Computed values

HSE06 predicts that CdI2-type SnSe₂ has a theoretical smallest direct band-gap energy Eg,dir of 1.85 eV and a theoretical band-gap energy (incl. SOC) of 1.21 eV. As measured, SnSe2 (P-3m1) has a smallest direct gap of 1.97 eV (CdI2 type, single crystal, 77 K, allowed direct transitions, optical absorption edge) and a band gap of 1.0 eV.
HSE06 predicts that B3SeS2 [C2/m] has a theoretical smallest direct band-gap energy Eg,dir of 4.24 eV and a ρ of 2.88 g/cm³.